InAl3N2P2 (space group Pm); DFT-PBE; computed Eg: 0.0 eV
Ni6Ge2P (space group P-62m), at 4 GPa; DFT-r2SCAN; computed Eg: 0.0 eV